First-principles data

Compound	Symmetry	Method	λ_dip (reflectance) [nm]	R at the reflectance dip [%]
monoclinic LiRbSe2Tl	#12	r²SCAN+rVV10	550	15